Simulation summary

CuZn2AlS4 (I-42m), (110) surface, slab: large
functional: the study of adsorption in HSE06 (starting from r2SCAN's structures)
CO adsorption energy (HSE06): -0.59 eV

(10-2) Sm2OS2 surface (No. 14)
functional: the study of adsorption in HSE06 (starting from r2SCAN's structures)
CO adsorption energy (HSE06): -0.37 eV

(110) Ag3CuAl4Si4S16 surface (No. 81), slab: large
functional: the study of adsorption in HSE06 (starting from r2SCAN's structures)
remark: on one of two sides that nearly tie
CO adsorption energy (HSE06): -0.59 eV

(010) CuNiVO4 surface (No. 63), slab: large
functional: the study of adsorption in HSE06 (starting from r2SCAN+rVV10's structures)
CO adsorption energy (HSE06): -0.54 eV

(100) BeGa2Se4 surface (No. 82), slab: large
functional: the study of adsorption in HSE06 (starting from r2SCAN+rVV10's structures)
CO adsorption energy (HSE06): -0.59 eV

Li2ThTe3 (Fddd), (010) surface, slab: large
functional: the study of adsorption in HSE06 (starting from r2SCAN's structures)
CO adsorption energy (HSE06): -0.50 eV

(30-1) Cu2BeSiSe2S2 surface (No. 5), slab: large
functional: the study of adsorption in HSE06 (starting from r2SCAN's structures)
CO adsorption energy (HSE06): -0.57 eV

TlPrS2 (R-3m), (0001) surface
functional: the study of adsorption in HSE06 (starting from r2SCAN+rVV10's structures)
CO adsorption energy (HSE06): -0.07 eV

(100) chalcopyrite BeGeP2 surface, slab: large
functional: the study of adsorption in HSE06 (starting from r2SCAN's structures)
CO adsorption energy (HSE06): -0.98 eV

(010) Ba2Sr2Sn3O10 surface (No. 64), slab: large
functional: the study of adsorption in HSE06 (starting from r2SCAN+rVV10's structures)
CO adsorption energy (HSE06): -0.63 eV

(100) monoclinic nickel diphosphide surface, slab: large
functional: the study of adsorption in HSE06 (starting from r2SCAN+rVV10's structures)
CO adsorption energy (HSE06): -0.33 eV

(110) Na2PaBr6 surface (No. 58), slab: large
functional: the study of adsorption in HSE06 (starting from r2SCAN+rVV10's structures)
CO adsorption energy (HSE06): -0.19 eV

(121) Na2ZrSnS4 surface (No. 13), slab: large
functional: the study of adsorption in HSE06 (starting from r2SCAN+rVV10's structures)
CO adsorption energy (HSE06): -0.45 eV